Computed values

hybrid DFT (HSE06) gives scandium at the zirconium position next to nitrogen at the oxygen position in m-zirconia (charge +1, spin 1/2, on the O site with 3 Zr at a mean 2.09 Å, about C1 symmetry, nucleus: O with 3 Zr at 2.06 to 2.13 Å, 2.75 Å from the atom with the most spin) a p-orbital spin population in the atom's PAW sphere of 0.021 electrons.